DFT results

Within DFT-r2SCAN, Hf3VCN2 (I4mm) is found to have a ρ$_{ab}$ (phonon-limited, 300 K) of 81.54 μΩ cm, a 300 K lattice-scattering resistivity along c of 101.0 μΩ cm, an EPC constant λ of 0.777 and an electron MFP at 300 K of 2.004 nm.
tetragonal NbTiC$_2$ (P4/mmm) was studied in DFT-PBEsol, where its ρ$_{ab}$ (phonon-limited, 300 K) equals 16.11 μΩ cm, its 300 K lattice-scattering resistivity along c equals 14.74 μΩ cm, its EPC constant λ equals 0.512 and its electron MFP at 300 K equals 6.470 nm.
hexagonal TiReSi (P$\bar{6}$2m) was studied in DFT-PBEsol, where its ρ$_{ab}$ (phonon-limited, 300 K) equals 89.65 μΩ cm, its 300 K lattice-scattering resistivity along c equals 28.62 μΩ cm, its EPC constant λ equals 0.230 and its electron MFP at 300 K equals 7.200 nm.
CaPt6B2 (P6/mmm) was studied in DFT-PBEsol, where its ρ$_{ab}$ (phonon-limited, 300 K) equals 8.081 μΩ cm, its 300 K lattice-scattering resistivity along c equals 6.871 μΩ cm, its EPC constant λ equals 0.200 and its electron MFP at 300 K equals 18.62 nm.
W4VC5 (P-6m2) was studied in DFT-r2SCAN, where its ρ$_{ab}$ (phonon-limited, 300 K) equals 27.23 μΩ cm, its 300 K lattice-scattering resistivity along c equals 128.0 μΩ cm, its EPC constant λ equals 0.430 and its electron MFP at 300 K equals 8.105 nm.
Within DFT-r2SCAN, tetragonal RhPtNi$_2$Ge$_2$ (P4mm) is found to have a ρ$_{ab}$ (phonon-limited, 300 K) of 25.02 μΩ cm, a 300 K lattice-scattering resistivity along c of 21.08 μΩ cm, an EPC constant λ of 0.248 and an electron MFP at 300 K of 7.177 nm.
Within DFT-PBEsol, Sc3ZnO (P63/m) (remark: doubtful) is found to have a ρ$_{ab}$ (phonon-limited, 300 K) of 156.0 μΩ cm, a 300 K lattice-scattering resistivity along c of 141.4 μΩ cm, an EPC constant λ of 0.454 and an electron MFP at 300 K of 1.696 nm.
Within DFT-r2SCAN, Ca2PdAl3 (R-3m) is found to have a ρ$_{ab}$ (phonon-limited, 300 K) of 14.83 μΩ cm, a 300 K lattice-scattering resistivity along c of 15.10 μΩ cm, an EPC constant λ of 0.329 and an electron MFP at 300 K of 10.19 nm.